Calculated properties

At the HSE level, MnTiTe4 in C2/m shows a computed bandgap energy of 0.00 eV.